{"compound": "tetragonal Ca2Cu3O4Br2", "space_group": "I4/mmm", "method": "r²SCAN", "nearest neighbours (Cu–O) [Å]": 1.91, "nearest neighbours (Ca–O) [Å]": 2.45, "nearest neighbours (Ca–Br) [Å]": 3.13}
{"compound": "cubic UIr3", "space_group": "Pm-3m", "method": "r²SCAN", "nearest neighbours (U–Ir) [Å]": 2.85}
{"compound": "CsCl-type OsAl", "method": "r²SCAN", "nearest neighbours (Os–Al) [Å]": 2.60}
{"compound": "orthorhombic RbCeF4", "space_group": "Pnma", "method": "r2SCAN+U", "nearest neighbours (Ce–F) [Å]": 2.32, "nearest neighbours (Rb–F) [Å]": 2.72}
{"compound": "ScHfAl4", "space_group": "F-43m", "method": "r²SCAN", "nearest neighbours (Al–Al) [Å]": 2.64, "nearest neighbours (Hf–Al) [Å]": 3.10, "nearest neighbours (Sc–Al) [Å]": 3.10}
{"compound": "K2CrP2S7", "space_group": "C2/m", "method": "r2SCAN+rVV10", "nearest neighbours (P–S) [Å]": 1.98, "nearest neighbours (Cr–S) [Å]": 2.40, "nearest neighbours (K–S) [Å]": 3.16}
{"compound": "C18H26Mo4N6O14", "space_group": "P-1", "method": "r2SCAN+rVV10", "nearest neighbours (H–O) [Å]": 0.97, "nearest neighbours (H–C) [Å]": 1.08, "nearest neighbours (N–C) [Å]": 1.31, "nearest neighbours (Mo–O) [Å]": 1.68}
{"compound": "HfCuGa5", "space_group": "P4/mmm", "method": "r²SCAN", "nearest neighbours (Cu–Ga) [Å]": 2.49, "nearest neighbours (Ga–Ga) [Å]": 2.68, "nearest neighbours (Hf–Ga) [Å]": 2.87}
{"compound": "hexagonal Np2Sb", "space_group": "P6_3/mmc", "method": "r²SCAN", "nearest neighbours (Np–Np) [Å]": 2.44, "nearest neighbours (Np–Sb) [Å]": 3.10}
{"compound": "monoclinic Na3Sr2TcO6", "space_group": "C2/m", "method": "r²SCAN", "nearest neighbours (Tc–O) [Å]": 1.97, "nearest neighbours (Na–O) [Å]": 2.32, "nearest neighbours (Sr–O) [Å]": 2.47}
{"compound": "monoclinic Ti3Co2Pd2As4", "space_group": "Pm", "method": "r²SCAN", "nearest neighbours (Co–As) [Å]": 2.28, "nearest neighbours (Pd–As) [Å]": 2.43, "nearest neighbours (Ti–As) [Å]": 2.52}
{"compound": "monoclinic Tl3PaPu2S6", "space_group": "C2/m", "method": "r2SCAN+rVV10", "nearest neighbours (Pa–S) [Å]": 2.74, "nearest neighbours (Pu–S) [Å]": 2.82, "nearest neighbours (Tl–S) [Å]": 3.21}
{"compound": "trigonal RbAgSbCl6", "space_group": "P312", "method": "r2SCAN+rVV10", "nearest neighbours (Sb–Cl) [Å]": 2.53, "nearest neighbours (Ag–Cl) [Å]": 2.73, "nearest neighbours (Rb–Cl) [Å]": 3.23}
{"compound": "tetragonal Ca4PuTe5", "space_group": "I4/mmm", "method": "r2SCAN+rVV10", "nearest neighbours (Ca–Te) [Å]": 3.17, "nearest neighbours (Pu–Te) [Å]": 3.17}
{"compound": "Th6IrCl15", "space_group": "Im-3m", "method": "r2SCAN+rVV10", "nearest neighbours (Th–Cl) [Å]": 2.80, "nearest neighbours (Th–Ir) [Å]": 2.80}
{"compound": "trigonal CsSmMnBr6", "space_group": "P312", "method": "r2SCAN+U+rVV10", "nearest neighbours (Mn–Br) [Å]": 2.70, "nearest neighbours (Sm–Br) [Å]": 2.85, "nearest neighbours (Cs–Br) [Å]": 3.56}
{"compound": "rhombohedral Na3Ag5F8", "space_group": "R-3m", "method": "r²SCAN", "nearest neighbours (Na–F) [Å]": 2.29, "nearest neighbours (Ag–F) [Å]": 2.40}
{"compound": "hexagonal Pd3Pt3Zn", "space_group": "P6_3/m", "method": "r²SCAN", "nearest neighbours (Pd–Pt) [Å]": 2.72, "nearest neighbours (Pd–Zn) [Å]": 2.72}
{"compound": "rhombohedral LiSnF3", "space_group": "R3m", "method": "r²SCAN", "nearest neighbours (Li–F) [Å]": 1.92, "nearest neighbours (Sn–F) [Å]": 2.13}
{"compound": "V4AlC2As", "space_group": "P-6m2", "method": "r²SCAN", "nearest neighbours (V–C) [Å]": 2.02, "nearest neighbours (V–As) [Å]": 2.50, "nearest neighbours (V–Al) [Å]": 2.74}
{"compound": "Nb2SiS10", "space_group": "P21212", "method": "r2SCAN+rVV10", "nearest neighbours (S–S) [Å]": 2.05, "nearest neighbours (Si–S) [Å]": 2.08, "nearest neighbours (Nb–S) [Å]": 2.50}
{"compound": "monoclinic Pu2I5", "space_group": "C2/c", "method": "r2SCAN+U", "nearest neighbours (Pu–I) [Å]": 3.18}
{"compound": "trigonal AgZnAlF6", "space_group": "P-31c", "method": "r²SCAN", "nearest neighbours (Al–F) [Å]": 1.81, "nearest neighbours (Zn–F) [Å]": 2.03, "nearest neighbours (Ag–F) [Å]": 2.47}
{"compound": "AgScS2", "space_group": "R-3m", "method": "r²SCAN", "nearest neighbours (Sc–S) [Å]": 2.60, "nearest neighbours (Ag–S) [Å]": 2.79}